With PBEsol+DMFT, we obtain for the (10-10) surface of LaScNi2Ga2 in P-3m1 (3.7 Å film) a largest lasting magnetic moment of any d shell in the paramagnetic regime of 0.046 Bohr magnetons, a largest instantaneous d-shell moment m_inst of 0.993 Bohr magnetons and a m*/m_band of 1.085.
Calculations on monoclinic Mn₂PdPtTe₈ in C2/m with PBEsol+DMFT yield a largest lasting magnetic moment of any d shell in the paramagnetic regime of 2.876 Bohr magnetons and a largest instantaneous d-shell moment m_inst of 3.155 Bohr magnetons.
Calculations on the (101̄0) surface of kotulskite (PdTe) in P6₃/mmc (3.6 Å film) with PBEsol+DMFT yield a largest lasting magnetic moment of any d shell in the paramagnetic regime of 0.029 Bohr magnetons, a largest instantaneous d-shell moment m_inst of 0.698 Bohr magnetons and a m*/m_band of 1.025.
With PBEsol+DMFT, we obtain for a neutral oxygen vacancy (4-fold site) in orthorhombic MnPt₃O₆ in Cmmm (30-atom cell) (remark: not the ground state) a largest lasting magnetic moment of any d shell in the paramagnetic regime of 4.840 Bohr magnetons and a largest instantaneous d-shell moment m_inst of 4.856 Bohr magnetons.
Calculations on cubic MgZrPd₂ in Fm3̄m with PBEsol+DMFT yield a largest lasting magnetic moment of any d shell in the paramagnetic regime of 0.008 Bohr magnetons, a largest instantaneous d-shell moment m_inst of 0.703 Bohr magnetons and a m*/m_band of 1.008.
With PBEsol+DMFT, we obtain for trigonal Hf₂VN₃ in P3̄m1 a largest lasting magnetic moment of any d shell in the paramagnetic regime of 1.711 Bohr magnetons and a largest instantaneous d-shell moment m_inst of 2.300 Bohr magnetons.
Calculations on the tetragonal CaNiCN (100) surface in P4/nmm (6.8 Å film) with PBEsol+DMFT yield a largest lasting magnetic moment of any d shell in the paramagnetic regime of 0.024 Bohr magnetons and a largest instantaneous d-shell moment m_inst of 0.811 Bohr magnetons.
Calculations on monoclinic TiBr₂ in C2/m with PBEsol+DMFT yield a largest lasting magnetic moment of any d shell in the paramagnetic regime of 0.291 Bohr magnetons and a largest instantaneous d-shell moment m_inst of 1.615 Bohr magnetons.
With PBEsol+DMFT, we obtain for a neutral palladium vacancy (site 2 of 5) in tetragonal HfMnPd₁₄ in P4/mmm (32-atom cell) (remark: doubtful: differences from other cells or methods may come from unequal k-meshes, smearings or other settings) a largest lasting magnetic moment of any d shell in the paramagnetic regime of 4.076 Bohr magnetons and a largest instantaneous d-shell moment m_inst of 4.158 Bohr magnetons.
Calculations on a thin film exposing the (100) face of Mn₂Ga₅ (about 9 Å thick, with In for the outermost Ga) with PBEsol+DMFT yield a largest lasting magnetic moment of any d shell in the paramagnetic regime of 2.695 Bohr magnetons and a largest instantaneous d-shell moment m_inst of 3.076 Bohr magnetons.
With PBEsol+DMFT, we obtain for rhombohedral Mg₂IrCuO₆ in R3 a largest lasting magnetic moment of any d shell in the paramagnetic regime of 0.177 Bohr magnetons and a largest instantaneous d-shell moment m_inst of 0.885 Bohr magnetons.
With PBEsol+DMFT, we obtain for Cu4MnTe4 in I-42m a largest lasting magnetic moment of any d shell in the paramagnetic regime of 3.811 Bohr magnetons and a largest instantaneous d-shell moment m_inst of 3.920 Bohr magnetons.
With PBEsol+DMFT, we obtain for L12 VPt₃ a largest lasting magnetic moment of any d shell in the paramagnetic regime of 1.347 Bohr magnetons and a largest instantaneous d-shell moment m_inst of 2.216 Bohr magnetons.
Calculations on Mn2Ru4SbAs in P4/mmm with PBEsol+DMFT yield a largest lasting magnetic moment of any d shell in the paramagnetic regime of 3.636 Bohr magnetons and a largest instantaneous d-shell moment m_inst of 3.772 Bohr magnetons.
With PBEsol+DMFT, we obtain for Mo4Cr2S4AsSe7 in Pm (close pair) a largest lasting magnetic moment of any d shell in the paramagnetic regime of 1.090 Bohr magnetons and a largest instantaneous d-shell moment m_inst of 2.278 Bohr magnetons.
With PBEsol+DMFT, we obtain for Sb substituting for Ti in Zr2TiSiO8 in Cmm2 (1 in 4) a largest lasting magnetic moment of any d shell in the paramagnetic regime of 0.875 Bohr magnetons and a largest instantaneous d-shell moment m_inst of 1.351 Bohr magnetons.
Calculations on La4Ni4Fe3RuAl8 in I-42m with PBEsol+DMFT yield a largest lasting magnetic moment of any d shell in the paramagnetic regime of 1.087 Bohr magnetons, a largest instantaneous d-shell moment m_inst of 1.987 Bohr magnetons and a m*/m_band of 1.657.
With PBEsol+DMFT, we obtain for hexagonal Ca₂RhZn₃ in P6₃/mmc a largest lasting magnetic moment of any d shell in the paramagnetic regime of 0.044 Bohr magnetons, a largest instantaneous d-shell moment m_inst of 0.961 Bohr magnetons and a m*/m_band of 1.021.
Calculations on a neutral In vacancy in BiInNi2O6 in R3 (40-atom cell) with PBEsol+DMFT yield a largest lasting magnetic moment of any d shell in the paramagnetic regime of 1.533 Bohr magnetons and a largest instantaneous d-shell moment m_inst of 1.729 Bohr magnetons.
With PBEsol+DMFT, we obtain for tetragonal MnRh₃Al₄ in P4/mmm a largest lasting magnetic moment of any d shell in the paramagnetic regime of 1.894 Bohr magnetons, a largest instantaneous d-shell moment m_inst of 2.535 Bohr magnetons and a m*/m_band of 3.471.
With PBEsol+DMFT, we obtain for monoclinic Y₃CoTe in P2₁/m a largest lasting magnetic moment of any d shell in the paramagnetic regime of 0.163 Bohr magnetons, a largest instantaneous d-shell moment m_inst of 1.453 Bohr magnetons and a m*/m_band of 1.107.
With PBEsol+DMFT, we obtain for Ta2MoO6 in P42/mnm a largest lasting magnetic moment of any d shell in the paramagnetic regime of 1.732 Bohr magnetons and a largest instantaneous d-shell moment m_inst of 2.130 Bohr magnetons.
With PBEsol+DMFT, we obtain for Sn substituting for Si (12-fold site) in Cr2Nb2C3Si in P3m1 (16.7% Sn) a largest lasting magnetic moment of any d shell in the paramagnetic regime of 1.410 Bohr magnetons and a largest instantaneous d-shell moment m_inst of 2.295 Bohr magnetons.
With PBEsol+DMFT, we obtain for tetragonal TiNi₄P₂ in P4₂/mnm a largest lasting magnetic moment of any d shell in the paramagnetic regime of 0.229 Bohr magnetons, a largest instantaneous d-shell moment m_inst of 1.634 Bohr magnetons and a m*/m_band of 1.316.
Calculations on tetragonal Rb₂PdAgF₆ in I4/mmm with PBEsol+DMFT yield a largest lasting magnetic moment of any d shell in the paramagnetic regime of 1.175 Bohr magnetons and a largest instantaneous d-shell moment m_inst of 1.563 Bohr magnetons.
With PBEsol+DMFT, we obtain for Mn4CrSe8 in R-3m a largest lasting magnetic moment of any d shell in the paramagnetic regime of 4.144 Bohr magnetons and a largest instantaneous d-shell moment m_inst of 4.229 Bohr magnetons.
With PBEsol+DMFT, we obtain for tetragonal NbRu₂Fe in P4/mmm a largest lasting magnetic moment of any d shell in the paramagnetic regime of 2.721 Bohr magnetons and a largest instantaneous d-shell moment m_inst of 2.911 Bohr magnetons.
With PBEsol+DMFT, we obtain for MoFeRh14 in P4/mmm a largest lasting magnetic moment of any d shell in the paramagnetic regime of 2.497 Bohr magnetons and a largest instantaneous d-shell moment m_inst of 2.787 Bohr magnetons.
With PBEsol+DMFT, we obtain for Co substituting for Hg in Cu2HgSnTe4 in I-42m (1 in 4) a largest lasting magnetic moment of any d shell in the paramagnetic regime of 2.867 Bohr magnetons and a largest instantaneous d-shell moment m_inst of 2.915 Bohr magnetons.
Calculations on LiLa2MoO6 in P21/c with PBEsol+DMFT yield a largest lasting magnetic moment of any d shell in the paramagnetic regime of 0.812 Bohr magnetons and a largest instantaneous d-shell moment m_inst of 1.624 Bohr magnetons.
Calculations on the (001) surface of Ba2NiO4 in I4/mmm (6.4 Å film) with PBEsol+DMFT yield a largest lasting magnetic moment of any d shell in the paramagnetic regime of 0.214 Bohr magnetons, a largest instantaneous d-shell moment m_inst of 1.246 Bohr magnetons and a m*/m_band of 1.242.
With PBEsol+DMFT, we obtain for iridium on the iron site in cubic Fe₃Ge in Pm3̄m (1 in 24) a largest lasting magnetic moment of any d shell in the paramagnetic regime of 1.905 Bohr magnetons and a largest instantaneous d-shell moment m_inst of 2.385 Bohr magnetons.